First-principles data

## cubic Cu3LaO4 [Pm-3n]
r²SCAN results
a: 5.742 Å
density: 6.905 g/cc
average nearest-neighbour interatomic distance: 2.087 Å